Relaxed structures from a DFT study of these cases:
- S on Si's site with added H near the interface of Si3N4 on Si(001)
- S on Si's site near the interface of Si3N4 on Si(001)

They can include metastable forms and reference structures, such as a clean host or a free molecule. Learned potentials proposed many of the starting structures, and made any amorphous part.

A periodic cell (H18N72Si163), relaxed in r2SCAN:
253
Lattice="11.5491 0 0 0 11.5491 0 0.5542 0.4135 28.1478" pbc="T T T"
N 6.866 3.552 0.032
Si 6.573 8.966 0.048
N 11.415 5.043 0.079
N 6.578 10.654 0.129
H 0.124 6.008 0.248
N 4.043 3.958 0.464
N 4.172 0.242 0.576
Si 9.728 0.481 0.779
Si 9.94 4.586 0.979
Si 9.725 8.483 0.975
Si 2.486 3.484 1.14
Si 5.645 3.831 1.214
Si 2.564 11.543 1.241
Si 2.821 7.765 1.317
Si 5.663 11.444 1.411
Si 5.212 7.87 1.545
Si 9.979 2.405 2.199
Si 2.132 5.71 2.334
Si 9.78 6.426 2.371
Si 5.89 5.851 2.504
Si 9.637 10.245 2.462
Si 5.999 1.958 2.57
Si 2.175 9.674 2.574
Si 2.277 1.842 2.7
Si 5.722 9.716 2.925
Si 8.044 2.231 3.701
Si 0.195 6.128 3.693
Si 0.108 9.953 3.742
Si 0.212 2.218 3.767
Si 7.879 6.119 3.763
Si 3.97 5.838 3.881
Si 7.83 9.917 3.931
Si 4.154 1.996 4.045
Si 3.848 9.798 4.213
Si 0.19 4.182 5.09
Si 7.937 4.15 5.096
Si 0.174 8.014 5.125
Si 0.176 0.299 5.159
Si 7.894 0.346 5.19
Si 7.861 7.97 5.225
Si 4.052 3.997 5.289
Si 3.957 7.772 5.313
Si 4.011 0.192 5.478
Si 9.816 0.278 6.542
Si 2.066 4.118 6.544
Si 6.029 4.118 6.539
Si 9.835 4.154 6.493
Si 9.816 7.984 6.533
Si 2.025 7.945 6.599
Si 5.941 7.936 6.585
Si 2.015 0.291 6.659
Si 6.022 0.276 6.655
Si 9.817 2.23 7.867
Si 2.054 6.029 7.932
Si 5.98 6.028 7.93
Si 9.82 6.07 7.885
Si 9.812 9.916 7.923
Si 2.041 2.24 7.957
Si 5.984 2.235 7.952
Si 2.07 9.875 7.958
Si 5.982 9.863 7.957
Si 4.015 6.077 9.244
Si 7.927 2.239 9.27
Si 11.679 2.24 9.303
Si 4.012 2.26 9.259
Si 7.909 6.078 9.265
Si 11.701 6.064 9.293
Si 4.026 9.911 9.282
Si 7.898 9.898 9.317
Si 11.716 9.903 9.33
Si 4.023 0.319 10.596
Si 7.873 0.326 10.631
Si 4.003 4.187 10.62
Si 7.935 4.17 10.621
Si 11.667 4.165 10.646
Si 4.022 7.982 10.647
Si 11.746 0.318 10.655
Si 7.912 7.97 10.671
Si 11.704 7.971 10.683
Si 5.981 4.236 11.9
Si 9.805 0.208 11.962
Si 2.153 0.423 12.012
Si 5.913 0.435 11.976
Si 2.05 4.242 11.951
Si 2.093 8.063 12.022
Si 5.963 8.056 11.995
Si 9.8 4.126 12.062
Si 9.803 7.858 12.083
Si 9.809 2.123 13.279
Si 5.856 2.413 13.347
Si 5.995 6.109 13.32
Si 9.801 9.823 13.331
Si 2.1 10.036 13.343
Si 5.967 10.043 13.289
Si 2.185 2.404 13.381
Si 2.044 6.131 13.37
Si 9.812 5.958 13.567
Si 7.837 2.065 14.54
Si 11.755 2.087 14.598
Si 4.026 3.387 14.647
Si 4.035 5.98 14.575
Si 4.057 10.215 14.638
Si 7.869 9.784 14.657
Si 11.713 9.818 14.688
Si 7.795 5.863 14.866
Si 11.796 5.95 14.946
Si 4.122 8.249 15.914
Si 7.837 11.733 15.934
Si 11.658 11.741 15.999
Si 7.856 3.752 16.1
Si 11.773 3.808 16.133
Si 7.783 7.867 16.089
Si 11.844 7.986 16.205
Si 4.034 0.35 16.445
Si 4.021 2.705 16.842
H 9.612 9.772 17.145
Si 9.7 0.683 17.288
Si 9.813 3.171 17.283
Si 9.742 8.279 17.285
Si 5.926 8.416 17.44
Si 2.352 8.59 17.389
Si 6.101 11.546 17.524
Si 1.936 11.658 17.483
Si 6.265 2.973 17.726
Si 1.779 3.08 17.821
N 6.172 9.961 18.242
N 2.048 10.114 18.299
N 2.764 7.333 18.527
N 6.506 1.357 18.58
N 1.458 1.463 18.569
H 6.326 6.444 18.644
N 5.654 7.209 18.658
N 9.812 3.945 18.904
H 11.595 7.075 18.879
H 6.931 9.882 18.934
N 6.671 4.197 18.958
N 1.363 4.369 18.974
N 4.032 4.989 19.423
Si 4.181 6.721 19.372
Si 9.882 11.108 19.435
Si 1.359 7.233 19.535
N 11.089 9.842 19.478
Si 9.789 8.659 19.606
Si 8.245 3.996 19.719
Si 11.338 4.16 19.791
Si 1.203 10.049 19.834
N 8.689 10.005 20.102
Si 0.681 1.247 20.15
Si 5.376 4.187 20.181
Si 6.495 1.584 20.307
Si 2.499 4.791 20.263
N 10.573 0.759 20.387
H 9.963 1.54 20.609
N 1.605 8.622 20.56
N 5.127 2.587 20.692
N 7.851 2.576 20.707
N 0.454 2.827 20.706
N 1.77 6.232 20.806
H 4.017 10.18 20.893
N 1.546 11.428 20.87
N 9.298 7.714 20.991
N 8.402 5.014 21.112
H 6.105 8.561 21.12
N 4.17 7.095 21.155
N 10.968 5.02 21.283
Si 2.587 7.636 21.529
N 6.025 0.485 21.575
N 5.795 5.008 21.649
H 6.54 5.691 21.566
Si 8.342 9.16 21.609
Si 9.614 6.112 21.694
N 3.119 4.291 21.816
N 6.619 9.139 21.784
N 3.997 10.338 21.902
Si 11.252 3.457 22.086
Si 8.298 3.578 22.056
Si 4.886 1.722 22.172
Si 4.312 5.632 22.198
Si 5.706 10.5 22.335
Si 2.653 11.403 22.251
N 3.17 1.507 22.378
N 9.786 2.783 22.453
H 11.609 8.73 22.483
H 11.038 11.544 22.807
Si 2.515 3.045 22.854
N 11.32 7.941 23.05
N 2.432 8.029 23.114
N 0.833 3.001 23.244
N 8.981 9.515 23.229
N 9.31 6.388 23.43
N 5.447 1.999 23.821
N 7.98 3.791 23.764
Si 9.833 8.061 23.836
N 2.114 10.79 23.831
N 10.909 11.504 23.819
N 8.23 0.92 23.868
N 4.245 5.907 23.899
Si 1.115 7.389 23.931
Si 9.1 2.395 23.958
N 6.06 10.78 24.034
N 1.374 5.746 24.071
Si 9.245 11.06 24.179
H 4.458 7.89 24.262
Si 2.68 9.197 24.326
Si 6.594 0.847 24.446
N 3.1 3.494 24.381
H 0.618 5.228 24.508
Si 8.408 5.315 24.504
Si 2.845 5.171 24.73
N 4.312 8.788 24.715
Si 0.819 11.512 24.781
Si 11.982 2.712 24.863
N 7.061 6.296 24.897
Si 5.516 5.623 25.015
N 10.277 2.48 25.124
Si 4.488 2.776 25.074
N 1.411 8.387 25.331
Si 5.562 9.74 25.32
N 1.308 1.461 25.543
N 10.108 8.381 25.561
N 5.255 4.125 25.794
N 11.956 4.069 25.904
N 8.83 10.826 25.86
N 9.138 4.888 26.033
N 6.587 0.993 26.188
N 11.917 10.686 26.152
N 3.94 1.717 26.319
Si 10.32 3.716 26.277
N 6.991 8.835 26.295
Si 11.68 9.011 26.271
Si 8.833 9.216 26.36
N 2.825 5.331 26.469
Si 6.776 7.071 26.451
N 4.756 10.56 26.549
N 5.2 6.513 26.56
Si 2.322 1.713 26.943
Si 5.05 0.622 27.006
H 4.029 10.036 27.018
Si 8.02 11.94 27.027
Si 4.449 5.06 27.062
Si 1.428 4.577 27.15
H 10.299 3.286 27.672
Si 8.598 5.098 27.695
N 7.796 6.591 27.7
Si 12.016 11.071 27.825
N 9.05 1.349 27.88
N 2.071 3.187 27.934
H 2.997 8.373 28.035
N 11.618 9.24 28.039
N 2.053 11.886 28.003
H 7.748 2.994 28.122
H 8.382 7.327 28.085
N 8.852 9.005 28.07
